DFT results

With r2SCAN, we obtain for Ni8Ge2Si (Immm, #71) a 3d orbital population per Ni atom (occupied states) of 8.9, a centre of gravity of the occupied Ni 3d states with respect to the Fermi energy of -2.04 eV, a 4s orbital population per Ge atom (occupied states) of 1.5, a centre of gravity of the occupied Ge 4s states with respect to the Fermi energy of -10.06 eV, a 4p orbital population per Ge atom (occupied states) of 3.2 and a centre of gravity of the occupied Ge 4p states with respect to the Fermi energy of -4.66 eV.
With r2SCAN, we obtain for Ag13Sb2 (P-1, #2) a 4d orbital population per Ag atom (occupied states) of 9.9, a centre of gravity of the occupied Ag 4d states with respect to the Fermi energy of -4.90 eV, a 5s orbital population per Sb atom (occupied states) of 1.8, a centre of gravity of the occupied Sb 5s states with respect to the Fermi energy of -9.58 eV, a 5p orbital population per Sb atom (occupied states) of 3.9 and a centre of gravity of the occupied Sb 5p states with respect to the Fermi energy of -3.63 eV.
Calculations on Mg3CuZn2 (Cmcm) with r2SCAN yield a 3d orbital population per Cu atom (occupied states) of 9.8, a centre of gravity of the occupied Cu 3d states with respect to the Fermi energy of -3.42 eV, a 3d orbital population per Zn atom (occupied states) of 10 and a centre of gravity of the occupied Zn 3d states with respect to the Fermi energy of -7.62 eV.
Calculations on Zr3GeP (Cmcm, #63) with r2SCAN yield a 3p orbital population per P atom (occupied states) of 3.6 and a centre of gravity of the occupied P 3p states with respect to the Fermi energy of -4.05 eV.
Calculations on Cs2SnTe3O12 (R-3m, #166) with r2SCAN yield a 5p orbital population per Cs atom (occupied states) of 6.0, an occupied Cs 5p band center relative to the valence band maximum of -5.51 eV, a 5s orbital population per Sn atom (occupied states) of 0.6, an occupied Sn 5s band center relative to the valence band maximum of -6.75 eV, a 5p orbital population per Sn atom (occupied states) of 0.9 and an occupied Sn 5p band center relative to the valence band maximum of -4.27 eV.
With r2SCAN, we obtain for Rb2TlBiF6 (P2_1/c, #14) a 6s orbital population per Bi atom (occupied states) of 1.8, an occupied Bi 6s band center relative to the valence band maximum of -8.05 eV, a 6p orbital population per Bi atom (occupied states) of 1.0, an occupied Bi 6p band center relative to the valence band maximum of -4.69 eV, a 2p orbital population per F atom (occupied states) of 5.7 and an occupied F 2p band center relative to the valence band maximum of -3.40 eV.
With r2SCAN+rVV10, we obtain for TiSnTe2 (R-3m) a 3d orbital population per Ti atom (occupied states) of 2.9, a centre of gravity of the occupied Ti 3d states with respect to the Fermi energy of -2.26 eV, a 5s orbital population per Sn atom (occupied states) of 1.8, a centre of gravity of the occupied Sn 5s states with respect to the Fermi energy of -6.57 eV, a 5p orbital population per Sn atom (occupied states) of 2.1 and a centre of gravity of the occupied Sn 5p states with respect to the Fermi energy of -2.51 eV.
With r2SCAN, we obtain for La2Pd4Ga3Sb (P-4m2, #115) a 5d orbital population per La atom (occupied states) of 2.0, a centre of gravity of the occupied La 5d states with respect to the Fermi energy of -2.59 eV, a 4f orbital population per La atom (occupied states) of 0.2, a centre of gravity of the occupied La 4f states with respect to the Fermi energy of -1.90 eV, a 4d orbital population per Pd atom (occupied states) of 9.3 and a centre of gravity of the occupied Pd 4d states with respect to the Fermi energy of -3.50 eV.
With r2SCAN, we obtain for CeLu3Ru3 (R3m, #160) a 5d orbital population per Ce atom (occupied states) of 2.7, a centre of gravity of the occupied Ce 5d states with respect to the Fermi energy of -2.68 eV, a 4f orbital population per Ce atom (occupied states) of 1.1, a centre of gravity of the occupied Ce 4f states with respect to the Fermi energy of -1.56 eV, a 5d orbital population per Lu atom (occupied states) of 1.9 and a centre of gravity of the occupied Lu 5d states with respect to the Fermi energy of -2.17 eV.
Calculations on Sr3Au4Zn2In2 (P-3m1, #164) with r2SCAN yield a 5d orbital population per Au atom (occupied states) of 9.8, a centre of gravity of the occupied Au 5d states with respect to the Fermi energy of -4.76 eV, a 3d orbital population per Zn atom (occupied states) of 10, a centre of gravity of the occupied Zn 3d states with respect to the Fermi energy of -7.51 eV, a 5s orbital population per In atom (occupied states) of 1.5 and a centre of gravity of the occupied In 5s states with respect to the Fermi energy of -5.18 eV.
Calculations on LaRu2Ga3 (Cmcm, #63) with r2SCAN yield a 5d orbital population per La atom (occupied states) of 2.0, a centre of gravity of the occupied La 5d states with respect to the Fermi energy of -2.24 eV, a 4f orbital population per La atom (occupied states) of 0.2, a centre of gravity of the occupied La 4f states with respect to the Fermi energy of -1.54 eV, a 4d orbital population per Ru atom (occupied states) of 7.4 and a centre of gravity of the occupied Ru 4d states with respect to the Fermi energy of -2.05 eV.
With r2SCAN+rVV10, we obtain for PbAc2S4 (I-42d, #122) a 6s orbital population per Pb atom (occupied states) of 1.9, an occupied Pb 6s band center relative to the valence band maximum of -6.40 eV, a 6p orbital population per Pb atom (occupied states) of 1.4, a 6d orbital population per Ac atom (occupied states) of 1.8, a 5f orbital population per Ac atom (occupied states) of 0.5 and an occupied Ac 5f band center relative to the valence band maximum of -2.93 eV.
Calculations on PrNi2Sn2 (I4/mmm, #139) with r2SCAN yield a 5d orbital population per Pr atom (occupied states) of 2.2, a centre of gravity of the occupied Pr 5d states with respect to the Fermi energy of -2.11 eV, a 3d orbital population per Ni atom (occupied states) of 9.0, a centre of gravity of the occupied Ni 3d states with respect to the Fermi energy of -1.65 eV, a 5s orbital population per Sn atom (occupied states) of 1.4 and a centre of gravity of the occupied Sn 5s states with respect to the Fermi energy of -7.88 eV.
Calculations on ZrCrMn (Pm, #6) with r2SCAN yield a 4d orbital population per Zr atom (occupied states) of 3.2, a centre of gravity of the occupied Zr 4d states with respect to the Fermi energy of -1.69 eV, a 3d orbital population per Cr atom (occupied states) of 5.0, a centre of gravity of the occupied Cr 3d states with respect to the Fermi energy of -1.92 eV, a 3d orbital population per Mn atom (occupied states) of 5.6 and a centre of gravity of the occupied Mn 3d states with respect to the Fermi energy of -2.75 eV.
Calculations on Pd8AuGa2 (Immm, #71) with r2SCAN yield a 4d orbital population per Pd atom (occupied states) of 9.3, a centre of gravity of the occupied Pd 4d states with respect to the Fermi energy of -2.47 eV, a 5d orbital population per Au atom (occupied states) of 9.7, a centre of gravity of the occupied Au 5d states with respect to the Fermi energy of -4.22 eV, a 4s orbital population per Ga atom (occupied states) of 1.1 and a centre of gravity of the occupied Ga 4s states with respect to the Fermi energy of -7.01 eV.
Calculations on SnSbO2Br (Cmcm, #63) with r2SCAN yield a 5s orbital population per Sn atom (occupied states) of 1.8, an occupied Sn 5s band center relative to the valence band maximum of -4.44 eV, a 5p orbital population per Sn atom (occupied states) of 1.1, an occupied Sn 5p band center relative to the valence band maximum of -3.88 eV, a 5s orbital population per Sb atom (occupied states) of 1.6 and an occupied Sb 5s band center relative to the valence band maximum of -7.17 eV.
Calculations on Sc2HfP (Cmcm) with r2SCAN yield a 3d orbital population per Sc atom (occupied states) of 1.9, a centre of gravity of the occupied Sc 3d states with respect to the Fermi energy of -1.45 eV, a 5d orbital population per Hf atom (occupied states) of 3.1, a centre of gravity of the occupied Hf 5d states with respect to the Fermi energy of -1.47 eV, a 3p orbital population per P atom (occupied states) of 3.9 and a centre of gravity of the occupied P 3p states with respect to the Fermi energy of -3.86 eV.
With r2SCAN, we obtain for InGa2CrS6 (C2/c, #15) a 3d orbital population per Cr atom (occupied states) of 4.6, an occupied Cr 3d band center relative to the valence band maximum of -2.21 eV, a 3p orbital population per S atom (occupied states) of 4.7 and an occupied S 3p band center relative to the valence band maximum of -2.66 eV.
With r2SCAN+rVV10, we obtain for Cs3Mg2Br7 (I4/mmm, #139) a 5p orbital population per Cs atom (occupied states) of 6.0, an occupied Cs 5p band center relative to the valence band maximum of -6.49 eV, a 4p orbital population per Br atom (occupied states) of 5.8 and an occupied Br 4p band center relative to the valence band maximum of -1.21 eV.
With r2SCAN+rVV10, we obtain for BaPb8As6 (R-3, #148) a 5p orbital population per Ba atom (occupied states) of 5.9, a centre of gravity of the occupied Ba 5p states with respect to the Fermi energy of -13.65 eV, a 6s orbital population per Pb atom (occupied states) of 1.8, a centre of gravity of the occupied Pb 6s states with respect to the Fermi energy of -8.21 eV, a 6p orbital population per Pb atom (occupied states) of 2.0 and a 4s orbital population per As atom (occupied states) of 1.7.
With r2SCAN, we obtain for U2NpN6 (C2/m) a 5f orbital population per Np atom (occupied states) of 3.7, an occupied Np 5f band center relative to the valence band maximum of -1.93 eV, a 2p orbital population per N atom (occupied states) of 3.5 and an occupied N 2p band center relative to the valence band maximum of -3.10 eV.
With r2SCAN+rVV10, we obtain for NbSiTe (P4/nmm, #129) a 4d orbital population per Nb atom (occupied states) of 4.4, a centre of gravity of the occupied Nb 4d states with respect to the Fermi energy of -2.85 eV, a 3p orbital population per Si atom (occupied states) of 2.7, a 5s orbital population per Te atom (occupied states) of 1.8, a centre of gravity of the occupied Te 5s states with respect to the Fermi energy of -11.83 eV and a 5p orbital population per Te atom (occupied states) of 4.2.
Calculations on Ba3GaO4F (I4/mcm, #140) with r2SCAN yield a 5p orbital population per Ba atom (occupied states) of 5.9, an occupied Ba 5p band center relative to the valence band maximum of -10.87 eV, a 4s orbital population per Ga atom (occupied states) of 0.5, an occupied Ga 4s band center relative to the valence band maximum of -4.34 eV, a 4p orbital population per Ga atom (occupied states) of 0.8 and an occupied Ga 4p band center relative to the valence band maximum of -2.25 eV.
Calculations on SrZnNi2F8 (Cmmm) with r2SCAN+U yield a 3d orbital population per Zn atom (occupied states) of 10, an occupied Zn 3d band center relative to the valence band maximum of -3.09 eV, a 3d orbital population per Ni atom (occupied states) of 8.1, an occupied Ni 3d band center relative to the valence band maximum of -1.54 eV, a 2p orbital population per F atom (occupied states) of 5.7 and an occupied F 2p band center relative to the valence band maximum of -2.57 eV.